[r2SCANh] wurtz-stannite Cu₂ZnSiS₄: theoretical Eg^dir = 2.53 eV, ρ_calc = 4.03 g/cm3, energy above the convex hull of competing phases = -22 meV/atom; vs expt.: smallest direct gap = 3.39 eV (wurtz-stannite, single crystal, E perpendicular to c, extrapolated to 0 K, piezoreflectance), density = 3.94 g/cm³ (orthorhombic)
[r2SCAN] TiTe₅ [Cmcm]: mean interband contribution to Im ε between 800 and 2500 nm = 32.3, spectrally averaged (700–1350 nm) volume-normalised absorption of a small nanosphere in water = 4.4 μm² per μm³, spectrally averaged (400–700 nm) volume-normalised absorption of a small nanosphere in water = 13.4 μm² per μm³
[r2SCAN] La₄Pt₃Ag [Pmm2]: cell volume per atom = 26.1 A^3/atom
[r2SCAN+rVV10] Tl₂Cu₃GaSe₄ [C222]: cell volume per atom = 21.6 A^3/atom
[r2SCAN+rVV10] Sr₄Nb₃O₁₀ [I4/mmm]: cell volume per atom = 13.6 A^3/atom
[Meep, on r2SCAN] Mn₈Co [I4/mmm]: wire-grid extinction ratio (ER) at λ = 248 nm = 28.3 dB, transmittance of the wire-grid polariser at a wavelength of 248 nm = 49 %
[r2SCAN] La₃As₂S [Immm]: magnetic moment per atom = 0.00 μ_B/atom
[r2SCAN] MoAlSi [I4mm]: ρ_calc = 5.86 g/cm3, energy above the convex hull of competing phases = 108 meV/atom, atomization energy per atom = 4.94 eV atom⁻¹, electronic density of states at the Fermi level N(EF) = 0.68 per eV per atom
[r2SCAN+rVV10] MgCd₄Te₅ [I4̄m2]: E_f = -0.62 eV atom⁻¹
[Meep, on r2SCAN] ScCu₄Si₂ [P4₂/mnm]: wire-grid extinction ratio (ER) at λ = 365 nm = 27.3 dB, transmittance of the wire-grid polariser at a wavelength of 365 nm = 65 %
[Meep, on r2SCAN] spinel LiTi₂O₄: wire-grid extinction ratio (ER) at λ = 248 nm = 13.9 dB, transmittance of the wire-grid polariser at a wavelength of 248 nm = 60 %
[r2SCAN+rVV10] Ge₂Te₃ [R3̄], temperature: 300: κL along the highest-κ direction at room temperature (r2SCAN, BTE) = 0.63 W m-1 K-1, isotope-pure κph at room temperature, averaged over directions (BTE, r2SCAN) = 0.52 W m-1 K-1, 4ph scattering rate Γ_4ph normalised by the total rate for heat-carrying modes at room temperature (BTE with r2SCAN force constants) = 16.7 %, κ-weighted median phonon MFP (r2SCAN, BTE, 300 K) = 3.7 nm
[r2SCAN+rVV10] ZrAsS [Immm] (remark: without scattering by electrons; metallic, and in good metals electrons carry most of the heat; the lattice part leaves out scattering by electrons, so may be too high): BTE-calculated LTC along the a axis at room temperature using r2SCAN = 21.85 W m-1 K-1, lattice thermal cond. κ_latt ∥ b (T = 300 K, r2SCAN, Boltzmann eq.) = 17.84 W m-1 K-1, κph ∥ c (300 K, BTE, r2SCAN) = 12.23 W m-1 K-1, isotope-pure κph at room temperature, averaged over directions (BTE, r2SCAN) = 17.97 W m-1 K-1, κL along the highest-κ direction at room temperature (r2SCAN, BTE) = 21.85 W m-1 K-1
[r2SCAN] LuCu₄Al₈ (111) [I4/mmm]: specific surface energy = 1.29 J/m^2
[r2SCAN+rVV10] 1T-HfS₂ [P3̄m1]: cell volume per atom = 22.3 A^3/atom
[r2SCAN+U] RbCr₃O₈ [C2/m]: shear modulus of elasticity = 20 GPa, E = 50 GPa
[r2SCAN+rVV10] TlIBr [I4/mmm]: E_f = -0.62 eV atom⁻¹
[Boltzmann equation in the hybrid HSE06] HoY₇O₁₂ [I2₁2₁2₁]: relative coherence contribution to the lattice thermal conductivity at room temperature (BTE, HSE06) = 6.66 %, κL anisotropy (max/min) at room temperature from the HSE06 phonon BTE = 1.01, lowest principal lattice thermal conductivity (LTC) at room temperature from an HSE06 phonon BTE calculation = 10.31 W m-1 K-1, mean relative phonon linewidth at room temperature (HSE06) = 1.4 %, mean phonon thermal conductivity at room temperature from Boltzmann transport with the HSE06 hybrid functional = 10.36 W m-1 K-1
[r2SCANh] dolomite-type MgSn(BO₃)₂: total (electronic + ionic) dielectric constant = 7.9
[r2SCAN+D4] Bi₃AsS₃ [R3m]: theoretical bandgap = 1.45 eV
[r2SCAN+rVV10] Ce3BiTe2 [P-3m1]: E_f = -1.51 eV atom⁻¹
[r2SCAN+rVV10] Cd₃ZnS₄ [P4̄3m]: BTE-calculated LTC along the a axis at room temperature using r2SCAN = 9.38 W m-1 K-1, lattice thermal cond. κ_latt ∥ b (T = 300 K, r2SCAN, Boltzmann eq.) = 9.38 W m-1 K-1, κph ∥ c (300 K, BTE, r2SCAN) = 9.38 W m-1 K-1, κ-weighted median phonon MFP (r2SCAN, BTE, 300 K) = 110.8 nm, isotope-pure κph at room temperature, averaged over directions (BTE, r2SCAN) = 9.81 W m-1 K-1, 4-phonon to total scattering rate ratio τ_4ph⁻¹/τ_tot⁻¹ for heat-carrying modes at room temperature (r2SCAN with dispersion correction) = 29.6 %
[HSE06] Sn4SiS6 [Cc]: theoretical Eg^dir = 1.79 eV
[r2SCAN] MgHgTe₂ [I4̄2d]: electronic contribution to the dielectric constant from r2SCAN = 7.67